Q: What does r2SCAN ΔSCF on r2SCAN+rVV10 geometries give for an Al atom (in AlHO; bonded to O, and to 3 O of the surface) of the adsorbed product of the step (O)2AlMe* + H2O → (O)2Al(OH)* + CH4 (earlier: AlMe3 monomer binds at O-H and loses Me as CH4, then the grafted group loses Me as CH4 to another O-H) on α-Al2O3 (0001) (hydroxylated, bridging OH: 15.3 nm⁻²) (areal coverage of 0.73 per square nanometer) (remark: not checked against measurements; the product may have lower forms)?
A: The core-level shift (CLS) of Al 2p3/2 relative to aluminum coordinated to 3 C in the free AlMe3 molecule is -1.55 eV, the initial-state part of the Al 2p3/2 shift (relative to Al bonded to 3 C in gaseous AlMe3) is -0.89 eV and the final-state (screening) part of the Al 2p3/2 shift (relative to Al bonded to 3 C in gaseous AlMe3) is -0.66 eV.